Compound & Space group & System & Functional & Remark & Fault energy [mJ/m²] \\
\hline
BN & F-43m & coherent twin boundary on (111), a rotation twin, with 2×10²⁰ free electrons per cm³ & HSE06 on r2SCAN geometries & not checked against measurements; the cell has little or no gap & 102 \\